Computed values

HSE12 predicts that Nb₂GaC MAX phase [P6₃/mmc, hexagonal] has a near-Fermi-level density of states (DOS, window half-width ≈ 0.2 eV) of 0.311 states/eV per atom.

HSE06 predicts that orthorhombic Nb₄CN [Cmmm, orthorhombic] (remark: without LO-TO splitting) has a highest phonon wavenumber at q = 0 (without LO–TO splitting) of 699 1/cm.